First-principles data

## tantalum trialuminide in I4/mmm, D0₂₂, shear (110)/[1-11], all other stress components relaxed
RPBE results
remark: not checked against measurements; in r2SCAN an instability sets in before the peak
critical engineering shear strain at the stress peak: 21 %

## beryllium in P63/mmc, pure shear stress on the (0001) plane in the [2-1-10] direction
GGA-PBEsol results
remark: not checked against measurements
critical engineering shear strain at the stress peak: 17.5 %

## tantalum in Im-3m, pure shear stress on the (123) plane in the [-1-11] direction
r²SCAN results
remark: not checked against measurements; in r2SCAN an instability sets in before the peak
critical engineering shear strain at the stress peak: 19.8 %

## NiGe in Pnma, MnP-type structure, axes b < a < c, in shear on (010) along [001], other stresses relaxed
RPBE results
remark: not checked against measurements
critical engineering shear strain at the stress peak: 10.5 %

## tantalum nitride in P-62m, ε phase, shear on (01-10) toward [2-1-10] with the other five stress components relaxed
r²SCAN results
remark: not checked against measurements
critical engineering shear strain at the stress peak: 25.6 %